DFT results

Within RPBE, magnesium germanium nitride (MgGeN2) in #14 (+2% (010) biaxial strain, out-of-plane dimension fixed) is found to have a reciprocal of the direction-averaged inverse hole effective mass of 0.915 m0, an energy difference ΔE with respect to the unstrained lattice of 8.715 meV atom⁻¹ and a mean in-plane normal stress in the tension-positive convention of 5.246 GPa.

Y2ZnO4 in #160 (-1.5% (11-20) biaxial strain) was studied in revPBE (remark: doubtful), where its reciprocal of the direction-averaged inverse hole effective mass equals 2.193 m0.